r2SCAN+rVV10 on rescaled r2SCAN geometries predicts that the V_Mo–F complex in orthorhombic molybdenum mononitride (space group Pnma, orthorhombic) (F next to 2 Mo and 3 N, host N displaced off the lattice sites) (remark: not checked against measurements) has a binding energy of interstitial fluorine to the vacancy excluding ZPE (positive for attraction) of 2.12 eV and an energy released when the vacancy captures an interstitial F atom (positive if exothermic, with r²SCAN zero-point correction) of 2.14 eV.
RPBE on rescaled r2SCAN geometries gives F trapped at a vacancy of V in V2N (space group P-31m) (F next to 3 V and 1 N) (remark: not checked against measurements) a binding energy of interstitial fluorine to the vacancy excluding ZPE (positive for attraction) of 2.01 eV and an energy released when the vacancy captures an interstitial F atom (positive if exothermic, with r²SCAN zero-point correction) of 2.01 eV.